Calculated properties

Within optB88-vdW, a neutral Nb-site vacancy (V(Nb)) (site 1 of 3) in Nb5TaN6 [No. 25] (pure-element reservoirs, 24-atom supercell) (remark: doubtful: it includes the strain energy of another functional's geometry) is found to have an E_f of 4.0 eV. A neutral Nb vacancy in Hf3Nb2Ga3 [P63/mcm] (32-atom cell, from the pure elements) was studied in DFT-LDA, where its E_f equals 3.4 eV.